1. a-Si2N2O with coverages of 1.7 nm⁻² for NH2, 3.4 nm⁻² for OH and 3.4 nm⁻² for NH, etch step (*NH)(*O)Si(OH)2 + H2O(g) → (*NH)Si(OH)3 + *OH (H2O breaking the Si-O back bond; once the site has reacted with 1 H2O), at the silicon atom originally bound to oxygen at 1.62, 1.63 and 1.66 Å and to nitrogen at 1.71 Å, with the 1.66 Å bond being cleaved, 1.18 nm² slab model: HSE06-D3(BJ)//r2SCAN+rVV10 (remark: r2SCAN+rVV10 missed its lab check on barriers; its edge-sharing tetrahedra may be unusually reactive; one patch of a glass that a learned potential made; one site of one small amorphous model; the surface is metastable, as it has a lower form) activation barrier (from the adsorbed state) 2.18 eV, transition-state energy (relative to the separated reactants) 1.45 eV, reverse barrier 1.19 eV, overall barrier (largest rise from any state to a later one) 2.18 eV